Simulation summary

compound; symmetry; system; method; remark; result
SiC; P6_3mc, No. 186; interstitial Na at the Si core of the vacancy-type Frank partial dislocation, 4H polytype, b = 1/4[0001], line direction ⟨11-20⟩, fault plane (0001), lowest-energy core found, one defect every 12.3 Å along the line; DFT-r2SCAN; -; "shortest interatomic distance to Na at the core in charge state +1 2.23 Å; q_Löwdin(Na) at the dislocation core, defect charge q = +1 0.79 e; distance of the lowest-energy site from the dislocation core centre, charge state +1 1.1 Å; percentage excess in Voronoi volume, in the pristine core, at its preferred site in charge state +1 11.3 %"
first intermediate in the aqueous oxidation of the Si-Ge bond of Si(GeH3)(OH)F-GeH3 (a cluster model of SiGe) by HO2⁻; -; "3 further explicit waters, etchant at 1 mol/L, multistep oxidation; at this point: adduct"; B3LYP-D4/C-PCM; -; length of the Si–Ge bond to the leaving group 2.418 Å
amorphous In-Ga-Zn oxide (In:Ga:Zn = 1:4:1); -; "O atom (bonded to 3 Ga; 3.48 Å from the defect) at an O vacancy holding two H (charge 0; as two H on metals; the missing O was bonded to 2 Ga and 1 Zn; nearest metals Ga at 1.8 Å, Ga at 2.4 Å, Zn at 2.6 Å, Ga at 3.0 Å and Ga at 3.6 Å)"; DFT-r2SCAN; "such values missed their lab check; a learned potential made the glass; includes a lasting rearrangement of the glass"; "¹⁷O quadrupolar coupling constant C_Q 5.31 MHz; electric field gradient asymmetry parameter 0.29"
aqueous conversion of [Ce(C3H3O4)(H2O)7]³⁺ (tricapped trigonal prismatic, singlet, ligand bound by 2 carboxyl O, protonated at carboxyl O) to [Ce(C3H3O4)(H2O)8]³⁺ (tricapped trigonal prismatic, singlet, ligand bound by 1 carboxyl O, protonated at carboxyl O); -; "balanced by liquid water; ligand, in any protonation state: malonate"; ωB97M-V/SMD//B3LYP-D4 with no outer waters; not checked against measurements; standard Gibbs free energy change at 25 °C 6.0 kJ mol⁻¹
amorphous oxide with a metal composition of In:Ga:Zn = 5:1:6; -; metal atom (of those within 4 Å) whose 1s level changes most at an O vacancy (charge +2); HSE06 on r2SCAN geometries; "such values missed their lab check; a learned potential made the glass; some sites include a lasting rearrangement of the glass"; "mean abs(C_Q) of ⁶⁷Zn for 14 sites with Zn as that atom 37.7 MHz; lower end of the range of ⁶⁷Zn C_Q magnitudes across 14 sites occupied by zinc 16.2 MHz; maximum magnitude of the ⁶⁷Zn quadrupolar coupling constant C_Q over 14 sites where that atom is Zn 58.2 MHz; standard deviation (1σ) of the magnitude of the ⁶⁷Zn quadrupolar coupling constant C_Q over 14 Zn sites 16.3 MHz; mean magnitude of the nuclear quadrupole coupling constant C_Q of ⁶⁷Zn over the 5 sites bonded to 3 O 54.3 MHz; mean magnitude of the nuclear quadrupole coupling constant C_Q of ⁶⁷Zn over the 8 sites bonded to 4 O 30.0 MHz"
Mo2C; Pbcn; Au on Mo's site, rich limits set by the pure elements or spontaneous vacancies, ignoring other compounds; optB86b-vdW on r2SCAN geometries; not checked against measurements; "solution energy of Au under Mo-rich conditions, relative to bulk Au 2.89 eV; solution energy of Au under C-rich conditions, relative to bulk Au 2.61 eV"
SiH3CH3(ads) on (Co,Si)-terminated CoSi(100) with PF3(ads) already present at 4.3 nm⁻²; -; in-plane cell area 1.17 nm²; r2SCAN+rVV10//rev-vdW-DF2; "the same calculation in rev-vdW-DF2 missed its lab check on clean surfaces; it may split as it lands; the slab's lower magnetic state isn't used"; change in E_ads with respect to the pristine surface (positive = less strongly bound) 0.16 eV
RuO2; P42/mnm; He migration by the interstitial mechanism; PBEsol on rescaled r2SCAN geometries; "not checked against measurements; run without spin, though r2SCAN would give the crystal moments"; "diffusion barrier along [001] without ZPE correction 0.07 eV; Em along [001] (incl. r2SCAN ZPE) 0.06 eV"
O interstitial in amorphous In-Ga-O (In:Ga = 1:1); -; site whose relaxed q = 0 state is a peroxy group, bonds in Å: first O to Ga 1.90, In 2.18 and In 2.53, second O to In 2.13 and 2.43; DFT-HSE06; "a learned potential made the glass; not checked against measurements, and a related check on crystals missed; a single hole may be bound too weakly; one site in one model; a lower form of another sort isn't counted"; effective electron correlation energy (U) -0.86 eV
wurtzite GaN; P6_3mc, No. 186; complex formed by a Cd substitutional on Ga and a Si substitutional on Ga (Cd_Ga–Si_Ga), charge +1, spin 1/2, about C1 symmetry, nucleus: Si with 4 N at 1.74 to 1.80 Å, part of the defect, 3.92 Å from the atom with the most spin; DD-PBE0 on HSE06 geometries; the isotropic part lacks core polarization; "isotropic ²⁹Si hyperfine parameter A_iso 1.38 MHz; anisotropic part b of the silicon-29 hyperfine interaction (where A∥ = a + 2b) -0.17 MHz"
CH3CH(CH3)OH* → CH3CH(CH3)O* + H* on Ru(0001) precovered with 1.3 dmbd nm⁻²; -; 1.59 nm² cell, dmbd: 2,3-dimethylbutadiene; r2SCAN+rVV10//rev-vdW-DF2; "the same calculation in rev-vdW-DF2 missed its lab check on clean surfaces' barriers; the clean surface's cell may differ in width"; transition-state destabilisation relative to the clean surface, both energies referenced to the gas (positive = less stable) -0.04 eV
Si-Ge bond breaking by HF2⁻(aq) in SiGe modeled as a SiF3-Ge(GeH3)3 cluster; -; 3 additional explicit H₂O, etchant at 1 mol L⁻¹, associative reaction path; r2SCAN-D4/SMD//B3LYP-D4; "this method missed its lab check; rough, as its top isn't a saddle; ωB97M-V's barriers for Ge and SiGe are far above those from measured etch rates"; "ΔG‡(25 °C, largest rise from reactants or any earlier minimum) 29.5 kJ mol⁻¹; log10 of the Eyring rate constant per bond (s⁻¹) at 25 °C and 1 M etchant 7.6"
MgO(100) at zero adsorbate coverage; -; reaction MgCl2(THF)2* + 2 H* (on O) → Mg vacancy holding 2 H + MgCl2(THF)2(g) at a top Mg atom (originally bonded to 5 O), surface area of 1.41 nm² per cell; ωB97M-V//r2SCAN+rVV10; "not checked against measurements; a state may be metastable"; desorption energy (E_des) of the etch product 2.56 eV
a-InGaO (In:Ga = 1:2); -; "Ga atom (bonded to 5 O; to 4 O without the defect; 3.72 Å from the defect) at an O vacancy with one H 2.3 Å away (charge -1; as H on metal; the missing O was bonded to 1 In and 3 Ga; the metals nearest to the vacant site are Ga at 1.6 Å, Ga at 1.7 Å, Ga at 2.3 Å, In at 2.7 Å and Ga at 3.3 Å)"; DFT-r2SCAN; "not checked against measurements; a learned potential made the glass; metals trap two of the electrons, and in HSE06 such forms are almost never as stable as charge +1; without the cell's charged background, about 0.2 eV higher per unit of positive charge; with the core hole its sign may differ"; "initial-state Ga 1s binding energy relative to the average for gallium in the defect-free film -0.34 eV; initial-state chemical shift of the Ga 1s XPS binding energy from the same atom's defect-free value -0.35 eV"
a-InZnO (In:Zn = 1:1); -; "Zn atom (bonded to 4 O; 2.72 Å from the defect) at interstitial H (charge -1; as a hydroxyl; nearest metals Zn at 2.5 Å, Zn at 2.7 Å, In at 2.8 Å, In at 2.8 Å and In at 3.0 Å)"; DFT-r2SCAN; "such values missed their lab check; a learned potential made the glass; it may ionize in a larger cell; metals trap two of the electrons, and in HSE06 such forms are almost never as stable as charge +1"; "⁶⁷Zn quadrupolar coupling constant C_Q 10.6 MHz; electric field gradient asymmetry parameter 0.63"
O vacancy in a sandwich of monoclinic HfO2(001) between Ti3AlC(001) electrodes; -; in m-HfO2, 4.3 Å from the outermost atomic plane of the electrode at interface 2, coordinated by 4 Hf, 7.5×10¹³ cm⁻²; LAK; "one site in one model; unstable Bader basins"; defect-induced gain in Bader electrons of the electrode -0.03